Simulation summary

[r²SCAN] Ba2CaPt7B2 [R-3m]: calculated band gap = 0.00 eV
[r2SCAN shifted to the HSE06 gap] BaPoTeO6 [P312]: onset of direct absorption at 1 per μm = 4.42 eV, calculated onset above band gap = 0.41 eV, onset of direct absorption at 10 per μm = 4.52 eV, direct absorption at 589 nm = 0.00 per μm, efficiency of an ideal solar cell 0.5 μm thick by direct absorption = 0.0 %